{"compound": "clean α-Al2O3(0001) slab", "system": "Cl atom (bonded to Al of the surface) of the adsorbed product of the step SiCl3* → SiCl2* + Cl* (earlier: Si2Cl6 dissociates at its bond to SiCl3; SiCl3 = trichlorosilyl), coverage 0.73 × 10¹⁴ cm⁻²", "method": "r2SCAN on r2SCAN+rVV10 geometries", "remark": "the product may have lower forms", "Bader charge of Cl (ground state) [e]": -0.81, "Bader charge of Cl (with the core hole, counting its charge) [e]": 0.03, "adsorbate's gain of Bader electrons with the core hole (which overstates the charge transfer)": 0.16}
{"compound": "In-Zn-O in the amorphous phase (In:Zn at. ratio 1:5)", "system": "Zn atom (bonded to 4 O; 3.94 Å from the defect) at interstitial H (charge +1; as a hydroxyl; nearest metals In at 2.5 Å, Zn at 2.5 Å, Zn at 2.6 Å, Zn at 2.8 Å and Zn at 2.8 Å)", "method": "r²SCAN", "remark": "such values missed their lab check; a learned potential made the glass; includes a lasting rearrangement of the glass", "quadrupole coupling C_Q of ⁶⁷Zn [MHz]": 33.6, "field-gradient asymmetry η": 0.79}
{"compound": "bare Ta(110)", "system": "ordered monolayer of the carboxylic acid C13H10O2 (R-COOH → RCOO* + ½ H2, R = biphenyl-4-yl), 5.21 molecules per nm², 2 per cell", "method": "rev-vdW-DF2", "remark": "not checked against measurements", "work function of the uncoated surface [eV]": 5.02}
{"compound": "TS1 of aqueous Si-N scission by OH⁻ (silicon nitride modeled as the cluster Si(OH)3-NHSi(NH2)3)", "system": "3 further explicit waters, etchant at 1 mol/L, associative path; at this point: Si-O forms", "method": "ωB97M-V/SMD//B3LYP-D4", "Si-N Wiberg bond order (bond to the leaving group)": 0.75, "intrinsic atomic orbital charge on the central Si [e]": 1.84, "intrinsic atomic orbital charge on the leaving N [e]": -1.20, "Si-O Wiberg bond order (forming bond)": 0.24}
{"compound": "In2O3 (Ia-3) with Bi on 3.12% of the In sites (9.5×10²⁰ cm⁻³)", "system": "periodic array of neutral dopants, site beside 6 O, at the undoped r2SCAN lattice, site symmetry -3, no spin-orbit coupling", "method": "HSE06 on r2SCAN geometries", "remark": "not checked against measurements; another form is close in energy, and other methods may prefer it", "mean energy of the Bi p level in the conduction band (above the valence band edge) [eV]": 5.89, "bottom of the Bi p level in the conduction band (above the valence band edge) [eV]": 5.80, "top of the Bi p level in the conduction band (above the valence band edge) [eV]": 5.93, "filling of the Bi p level in the conduction band [%]": 0.0, "share on Bi of the Bi p level in the conduction band [%]": 32}
{"compound": "Ag at the Rh(111)/β-Si3N4(0001) coincidence interface", "system": "Rh replaced by a solute atom 3.3 Å from the interface, coverage one solute per 1.56 nm², 25 and 3 surface cells matched, relative rotation 30°, Si3N4 strained 2% and 2%", "method": "r²SCAN", "remark": "not checked against measurements; an idealized interface, with no sites tried inside the Si3N4", "segregation energy from a substitutional site in bulk Rh (negative if bound) [eV]": -0.22}
{"compound": "cubic silicon", "space_group": "Fd-3m, #227", "system": "interstitial F at the perfect screw dislocation, Burgers vector 1/2⟨110⟩, line along ⟨110⟩, core structure: glide set, reconstructed with a double period, one defect per 15.4 Å of line", "method": "dielectric-dependent r2SCAN hybrid on r2SCAN geometries", "remark": "the same calculation in r2SCAN missed its lab check", "binding energy to the dislocation (positive if they attract, charge +1) [eV]": 1.29}
{"compound": "atomic N on the Si-terminated hexagonal MoSi2(10-11) surface", "system": "the most weakly bound atom of an adsorbed layer of 9.8 N atoms/nm² (7 per cell), with the others left on the surface, most stable site", "method": "rev-vdW-DF2", "remark": "the layer reconstructs the surface, and other reconstructions may be lower", "height of N above the clean surface's top atoms [Å]": -0.52, "distance from N to the nearest Si [Å]": 1.78, "distance from N to the nearest Mo [Å]": 2.12, "distance from N to the nearest other N of the layer [Å]": 2.52, "Bader charge of N [e]": -1.84}
{"compound": "NH2/NH-terminated amorphous Si3N4 (4.3 NH2/nm², 4.3 NH/nm²)", "system": "band of the antisymmetric N-C stretch of CH3 bonded to N (mixed with the rock of CH3 bonded to N; the higher in wavenumber of 2 such; 3 modes per cell) at the reacting site after the step N-H* + Hf(NMe2)4 → N-Hf(NMe2)3* + HNMe2, 1.2 nm² surface cell", "method": "r2SCAN+rVV10", "remark": "one small patch, and a learned potential made the glass; the product may have lower forms", "mean length of the stretching bonds [Å]": 1.456, "Cartesian force constant between the bond's two atoms (along the bond) [eV/Å²]": 19.5, "share of the named motion in the band [%]": 68}
{"compound": "reaction of Nb(OH)3F2 with H2O to form Nb(OH)4F and HF in the gas phase", "method": "CCSD(T)//ωB97X-D3(BJ)", "remark": "the same calculation in ωB97M-V missed its lab check on transition metals' reaction enthalpies", "reaction enthalpy at 298 K [kJ/mol]": 32.3}
{"compound": "Si dangling bond back-bonded to two Si atoms and one O atom near the interface of a Si(001)/SiO2/Al-doped HfO2 stack", "system": "0.4 Å into the Si from interface 4, the lower (001) face of Si against SiO2, total charge 0, reaction: Si• + H2 → Si-H + H", "method": "HISS + transition-state theory with a kT/h prefactor", "remark": "one path at one site in one model; the released atom ends up bonded, not free; an end point may not be fully relaxed; the same calculation in HSE06 missed its lab check", "log10 of the zero-point-corrected reverse rate per second (at 125 °C)": 3.1, "log10 of the zero-point-corrected reverse rate per second (at 400 °C)": 7.4}
{"compound": "thermal ALD of Co on Co(0001) from Co(CH2CHCH2)(CO)3, then HCOOH", "system": "doses: 10 Pa for 2 s then 100 Pa for 10 s, with 5 s purges", "method": "a mean-field microkinetic model on rev-vdW-DF2 (worse than guessing on published processes)", "remark": "this model missed its lab check; may miss an oxide, with no Hubbard U; the model has no sink for the precursor's carbon, so any that stays limits growth; saturation is unsure, as dense layers rebuild the surface; self-limited growth, with solid C favoured; the cycles swing, perhaps falsely, and their mean is taken", "net Co growth per cycle (300 °C) [atoms/nm²]": 1.5}
{"compound": "near-interface V_Ga-H defect in an Al2O3/GaN(0001) stack", "system": "0.8 Å into the GaN from its (0001) gallium-face interface with Al2O3 (interface 1)", "method": "r²SCAN", "remark": "one site in one model; not checked against measurements", "passivation reaction energy (negative if exothermic) exchanging atoms with H2 molecules (Fermi level at mid-gap of GaN) [eV]": -2.52}
{"compound": "insertion reaction SiBr4 + SiF2 → SiBr3SiBrF2 in the gas phase", "method": "ωB97M-V//ωB97X-D3(BJ)", "remark": "this method missed its lab check on activation energies", "activation enthalpy at 298 K (from separated reactants, singlet path) [kJ/mol]": 66.3}
{"compound": "gaseous CF3SF5", "system": "name: trifluoromethylsulfur pentafluoride", "method": "binary-encounter-Bethe (BEB) theory on G0W0 levels//ωB97X-D3(BJ)", "remark": "not checked against measurements", "total electron-impact ionization cross section at 200 eV [Å²]": 12.1, "total electron-impact ionization cross section at 500 eV [Å²]": 8.15, "total electron-impact ionization cross section at 1000 eV [Å²]": 5.24}
{"compound": "clean a-InGaZnO4 surface", "system": "etch step (*Br)(*OH)GaBr2 → the surface without it + GaBr3(g) (GaBr3 leaving; once the site has reacted with 3 HBr), at the Ga atom initially bonded to one O (1.93 Å) and three Br (2.28, 2.28, 2.39 Å), 1.93 Å bond cleaved, 1.16 nm² surface cell", "method": "RPBE//r2SCAN+rVV10", "remark": "not checked against measurements; it's only for a move to another site; one patch of a glass that a learned potential made; the saddle may be that of another motion", "activation barrier [eV]": 0.89, "reverse barrier (from the adsorbed products) [eV]": 0.92, "overall barrier (largest rise from any state to a later one, desorption included) [eV]": 0.89}
{"compound": "F-43m 3C-SiC with Mg impurities filling 3.12% of the Si sites (N_Mg = 1.5×10²¹ cm⁻³)", "system": "non-SOC calculation, ordered array of neutral impurities, host at its undoped r2SCAN lattice constants", "method": "HSE06 on r2SCAN geometries", "remark": "not checked against measurements; one dopant per cell can't show mixed charge states", "number of free carriers per dopant in the host's bands": 0.00}
{"compound": "H_i near the a-Al2O3/a-SiO2 interface", "system": "host a-Al2O3, depth from interface 1: 3.0 Å, bonded neighbors: 1 O at q = +1, 2 Al at q = -1", "method": "HSE06", "remark": "one site in one model; includes a wider rearrangement of the stack; the H stays a proton, with its electrons on the stack's own atoms; its depth differs with its charge; this method missed its lab check", "effective correlation energy U (charge 0) [eV]": -1.86}
{"compound": "monoclinic zirconia", "space_group": "P2_1/c, #14", "system": "N_O-Si_Zr pair, charge -1, at a 4-fold site of O, C1 symmetry, local vibrational mode: the 2nd highest of 3", "method": "HSE06 at r2SCAN's lattice", "remark": "its lab check passed, but had no case like this; may lie within the host's longitudinal optical band", "harmonic wavenumber [cm-1]": 846}
{"compound": "vacancy-compensated Ag-doped Hf0.5Zr0.5O2 in the antipolar Pbca structure, 6.25% Ag on cation sites, 4.69% V_O on O sites", "system": "unstressed, disorder represented by a single Hf15Zr15Ag2O61 quasirandom cell", "method": "LDA", "remark": "not checked against measurements", "shortest edge of the pseudocubic cell [Å]": 4.954, "middle edge of the pseudocubic cell [Å]": 5.060, "longest edge of the pseudocubic cell [Å]": 5.190}
{"compound": "4H-SiC", "space_group": "P63mc", "system": "Sc on Si's site next to vanadium (V, which isn't a vacancy) on Si's site, on the quasi-cubic site of Si and the quasi-cubic site of Si, net spin 0 μB at charge 0 and 1 μB at charge -1, in a metastable form at charge 0", "method": "HISS", "remark": "such values missed their lab check", "emission width at 0 K (electron capture at charge 0) [eV]": 0.45, "emission width at 0 K (hole capture at charge -1) [eV]": 0.44}
{"compound": "amorphous In-Ga oxide (In:Ga = 1:2)", "system": "Ga atom (bonded to 5 O; 2.70 Å from the defect) at interstitial H (charge +1; as a hydroxyl; nearest metals Ga at 2.2 Å, Ga at 2.4 Å, Ga at 2.7 Å, Ga at 2.7 Å and Ga at 2.8 Å)", "method": "LAK on r2SCAN geometries", "remark": "such values missed their lab check; a learned potential made the glass; includes a lasting rearrangement of the glass", "quadrupole coupling C_Q of ⁷¹Ga [MHz]": 28.9}
{"compound": "Al2SiO5 on GaN(0001)", "system": "N dangling bond (backed by three Ga) (charge -1; 1.1 Å into the GaN from the interface at the N face (000-1) of GaN; nearest its centre are N at 0.0 Å, Ga at 1.8 Å and Ga at 1.9 Å) in a stack", "method": "PBEsol on HSE06 geometries", "remark": "atoms' shifts narrowly missed their lab check; one small model of the interface", "initial-state N 1s binding-energy shift caused by the defect (one atom 0.0 Å from the defect's centre) [eV]": -1.94, "initial-state Ga 2p binding-energy shift caused by the defect (one atom 1.8 Å from the defect's centre) [eV]": -0.82, "initial-state Ga 2p binding-energy shift caused by the defect (one atom 1.9 Å from the defect's centre, the lower in value of 2 sorts there) [eV]": -0.89, "initial-state Ga 2p binding-energy shift caused by the defect (one atom 1.9 Å from the defect's centre, the higher in value of 2 sorts there) [eV]": -0.82, "initial-state Ga 2p binding-energy shift caused by the defect (one atom 3.1 Å from the defect's centre) [eV]": -0.47, "initial-state N 1s binding-energy shift caused by the defect (mean over 3 atoms 3.1 Å from the defect's centre, the lower in value of 2 sorts there) [eV]": -0.56}
{"compound": "adsorbate-free Pt (111) facet", "system": "O atom (in C12H9Co2O6; bonded to C; O-C 1.14 Å; one of 2 alike) of reacted dicobalt hexacarbonyl tert-butylacetylene (split into C12H9Co2O6 (on Pt) and H (on Pt)), coverage 0.94 × 10¹⁴ cm⁻²", "method": "r2SCAN ΔSCF on r2SCAN+rVV10 geometries", "remark": "not checked against measurements; other products may be lower; a charge-transfer final state, so the main line may lie higher", "core-level O 1s binding-energy shift (relative to O bonded to C in gaseous CCTBA, after adding the adsorbate-free surface's work function) [eV]": -1.22, "final-state (screening) part of the O 1s shift (relative to O bonded to C in gaseous CCTBA, after adding the adsorbate-free surface's work function) [eV]": -1.94}
{"compound": "unfunctionalized AlN(10-10)", "system": "ordered monolayer of the carboxylic acid C12H22O2 (R-COOH → RCOO* + H*, R = undec-10-enyl, H* on a surface anion), surface density 2.59 molecules per nm², 2 in each cell", "method": "rev-vdW-DF2", "remark": "this kind of calculation missed its lab check; such changes were mostly too negative", "change in work function on coating (the step in the vacuum level, with no band bending) [eV]": -1.19}
{"compound": "monoclinic gallium oxide", "system": "N_O-Sn_Ga pair, charge +1, spin 1/2, on the Ga site with 6 O at a mean 2.00 Å and the O site with 3 Ga at a mean 1.87 Å, about Cs symmetry, nucleus: O with 3 Ga at 1.85 to 1.98 Å, 2.66 Å from the atom with the most spin", "method": "PBEsol on HSE06 geometries", "isotropic ¹⁷O hyperfine coupling a [MHz]": -20.5, "axial ¹⁷O hyperfine coupling b (A∥ = a + 2b) [MHz]": -15.8, "quadrupole coupling eQVzz/h of ¹⁷O [MHz]": 4.48, "net spin on the atom (in its Voronoi cell) [electrons]": 0.097}
{"compound": "antipolar orthorhombic (Pbca) HfO2 with Gd on 6.25% of the cation sites and compensating vacancies on 1.56% of the O sites", "system": "clamped to the polar phase's (001) plane at +2% biaxial strain, in its own lowest orientation, one quasi-random Hf30Gd2O63 cell", "method": "LDA", "remark": "not checked against measurements", "energy relative to the polar Pca21 film [meV per formula unit]": -22.0}
{"compound": "orthorhombic antimony selenide", "system": "Pd_i", "method": "G0W0 from r2SCAN + r2SCAN+rVV10 relaxation energies", "remark": "a lower state may be missing; less sure for a partly filled d or f shell; a charge may not be stable; not converged with the cell's size; not checked against measurements", "transition level above valence band (+4/+2) [eV]": 0.20}
{"compound": "HfO2:Ti (Pca2₁, Ti on 12.5% of cation sites)", "system": "(001) layer under equibiaxial strain of +2%, one Hf28Ti4O64 special quasi-random cell, domain-wall-free switching through Pbcm with oxygen displaced across the cation layers", "method": "r2SCAN+rVV10", "mean travel of the anions relative to the cations [Å]": 0.796, "effective charge of an anion over its travel [e]": -2.09}
{"compound": "low-cristobalite SiO2(101) with 4.9 NH2 per square nanometre", "system": "etch step (*O)3Si(NH2) + HF(g) → (*O)3SiF + NH3(g) (HF replacing NH2, with a neighbouring group of the surface as the proton's relay), cell area 1.63 nm²", "method": "HSE06-D3(BJ)//r2SCAN+rVV10", "remark": "r2SCAN+rVV10 missed its lab check on barriers; the surface is metastable, as it has a lower form", "activation barrier (from the adsorbed state) [eV]": 1.30, "transition-state energy (relative to the separated reactants) [eV]": 0.64, "reverse barrier (from the adsorbed products) [eV]": 1.69}
{"compound": "bixbyite indium oxide", "space_group": "Ia-3, #206", "system": "Ga_In-Mo_In pair, energetically preferred configuration in each charge state", "method": "DD-r2SCAN", "remark": "the supercell may bias an open shell's anisotropy; not checked against measurements", "lowest principal value of the elastic dipole (positive if it expands the crystal) (charge +1, Fermi level at the valence band top) [eV]": -15.3, "middle principal value of the elastic dipole (positive if it expands the crystal) (charge +1, Fermi level at the valence band top) [eV]": -13.2, "highest principal value of the elastic dipole (positive if it expands the crystal) (charge +1, Fermi level at the valence band top) [eV]": -12.4}
{"compound": "Si–H bond cleavage in SiH(OH)2-H by HF2⁻ in aqueous solution", "system": "microsolvated by 3 extra waters, 1 mol/L etchant, associative route", "method": "ωB97M-V/SMD//B3LYP-D4", "remark": "this method missed its lab check", "Gibbs energy of the reactant complex relative to the separated reactants (25 °C) [kJ/mol]": 8.4, "Gibbs energy of the first transition state relative to the separated reactants (Si-F forms, 25 °C) [kJ/mol]": 38.5, "Gibbs energy of the intermediate relative to the separated reactants (adduct, 25 °C) [kJ/mol]": 21.7, "Gibbs energy of the second transition state relative to the separated reactants (Si-H breaks and H transfer, 25 °C) [kJ/mol]": 53.4, "Gibbs energy of the product complex relative to the separated reactants (25 °C) [kJ/mol]": -89.4}